DFT results

Sn on Ga's site with added H near the interface of amorphous SiO2 on β-Ga2O3(-201), β-Ga2O3, d = 2.6 Å from interface 1 by DFT-HSE06 (remark: one site in one model; includes a wider rearrangement of the stack; this method missed its lab check) -> transition level above valence band of β-Ga2O3 (+2/0) 3.66 eV
an O vacancy with added 2 H near the interface of amorphous Al2O3 on β-Ga2O3(-201), 3.3 Å into the β-Ga2O3 from interface 1 by HISS (remark: one site in one model; the passivant doesn't stay bonded at the defect; includes a wider rearrangement of the stack; its depth differs with its charge; the same calculation in HSE06 missed its lab check) -> transition level above valence band of β-Ga2O3 (+4/+2) 2.31 eV